Simulation summary

With DFT (r2SCAN), we obtain for tetragonal Ga₃P₂As(100) in I4̄m2, No. 119 (7.7 Å film) (remark: doubtful: it includes the strain energy of another functional's geometry) a surface energy per unit area of 0.81 J m⁻².
Calculations on tetragonal NiO(101) in P4₂/mmc, No. 131 (12.1 Å film) with rigid-ion Morse (force field) yield a surface energy per unit area of 0.92 J m⁻².
Calculations on FeB-type MnB(001) (8.2 Å film) with DFT (PBE) yield a surface energy per unit area of 3.25 J m⁻².
With LAK, we obtain for orthorhombic Ga₂AlAs₂Sb(010) in Imm2, No. 44 (6.2 Å film) (remark: doubtful: it includes the strain energy of another functional's geometry) a surface energy per unit area of 0.69 J m⁻².
With DFT (PBEsol), we obtain for the (010) surface of CoNiGeSi in P21/m (9.8 Å film) a surface energy per unit area of 2.04 J m⁻².
With revPBE, we obtain for orthorhombic Cu₃Sn(100) in Pmmn, No. 59 (4.3 Å film) (remark: doubtful: it includes the strain energy of another functional's geometry) a surface energy per unit area of 0.71 J m⁻².
Calculations on the (100) surface of Si3CSn2 in Imm2 (11.2 Å film) with AM05 yield a surface energy per unit area of 0.58 J m⁻².
Calculations on the (10-11) surface of Au4Ag in R-3m (7.6 Å film) with PET-OMat-S (machine-learned potential) yield a surface energy per unit area of 0.80 J m⁻².